Calculated properties

According to rev-vdW-DF2//r2SCAN+rVV10, the reaction La* + 3 F* + Ga(NMe2)3(g) → La vacancy + LaF2(NMe2)(g) + GaF(NMe2)2(g) at a top La atom (originally bonded to 9 F) on LaF$_{3}$(0001) surface (1.33 nm^2 surface supercell) (remark: r2SCAN+rVV10 missed its lab check on which materials etch) has an overall reaction energy per atom removed of 6.08 eV.
According to RPBE//r2SCAN+rVV10, the etch reaction 1/2 In2O3(s) + 3 HCl(g) + PEt3(g) → InCl3(PEt3)(g) + 1.5 H2O(g) of In$_{2}$O$_{3}$ bulk in Ia-3 (remark: only r2SCAN+rVV10 has a lab check's verdict; the last uptake includes an O atom's return to its site) has an overall reaction energy per atom removed of -2.37 eV.
At the ωB97M-V//r2SCAN+rVV10 level, the reaction In* + 3 F* + 2 HCl(g) → In vacancy + InFCl2(g) + 2 HF(g) at a top In atom (originally bonded to 6 F) on InF$_{3}$(01$\bar{1}$2) surface (1.17 nm^2 surface supercell) (remark: r2SCAN+rVV10 missed its lab check on which materials etch) shows an overall reaction energy per atom removed of 3.58 eV.
At the RPBE//r2SCAN+rVV10 level, the etch reaction NiCl2(s) + H2(g) → NiHCl(g) + HCl(g) of NiCl$_{2}$ bulk in R-3m (remark: only r2SCAN+rVV10 has a lab check's verdict) shows an overall reaction energy per atom removed of 2.39 eV.
At the rev-vdW-DF2//r2SCAN+rVV10 level, the reaction Hf* + 4 F* + CH4(g) → HfF3(CH3)(g) + HF(g) at the added Hf atom (originally bonded to 6 F) on HfF$_{4}$(100) carrying one additional HfF$_{4}$ formula unit (1.52 nm^2 surface supercell) (remark: r2SCAN+rVV10 missed its lab check on which materials etch) shows an overall reaction energy per atom removed of 3.59 eV.
According to ωB97M-V//r2SCAN+rVV10, the reaction Ga* + 3 F* + H(Me2amd)(g) → Ga vacancy + GaF2(Me2amd)(g) + HF(g) (Me2amd = N,N'-dimethylacetamidinate) at a top Ga atom (originally bonded to 3 F and 2 O) on fluorinated β-Ga2O3(010), with 11.6 F per nm² (1.37 nm² cell) (remark: r2SCAN+rVV10 missed its lab check on which materials etch; the surface is metastable, as it has a lower form) has an overall reaction energy per atom removed of 4.18 eV.
At the RPBE//r2SCAN+rVV10 level, the etch reaction Co(s) + Hacac(g) → Co(acac)(g) + 0.5 H2(g) of solid Co in P63/mmc (remark: only r2SCAN+rVV10 has a lab check's verdict) shows an overall reaction energy per atom removed of 2.67 eV.
According to RPBE//r2SCAN+rVV10, the reaction Al* + 3 F* + 2 Ga(NMe2)3(g) → Al vacancy + AlF(NMe2)2(g) + 2 GaF(NMe2)2(g) at a top Al atom (originally bonded to 5 F) on α-AlF3(01-12) at its fivefold site (1.92 nm² cell) (remark: r2SCAN+rVV10 missed its lab check on which materials etch) has an overall reaction energy per atom removed of 3.52 eV.